Simulation summary

rhombohedral Br2Cd3Cl2H2O2 (R-3m, rhombohedral) | HSE06+D3 | volume 18.8 Å³ per atom
triclinic Pb7SnTe8 (P-1, triclinic) | r2SCAN+rVV10 | volume 33.9 Å³ per atom
orthorhombic Ba10O11Ru (Immm, orthorhombic) | r²SCAN | volume 20.3 Å³ per atom
trigonal KLa7Pt2Rh2Te6 (P-3m1, trigonal) | r2SCAN+rVV10 | volume 30.6 Å³ per atom
CsGaSe2 (C2/c) | r²SCAN | volume 35.0 Å³ per atom
monoclinic AlAuF8 (C2/m, monoclinic) | r2SCAN+rVV10 | volume 13.3 Å³ per atom
rhombohedral AlCo3Hf2 (R-3m, rhombohedral) | r²SCAN | volume 14.2 Å³ per atom
rhombohedral CoCuPt2 (R-3m, rhombohedral) | r²SCAN | volume 13.6 Å³ per atom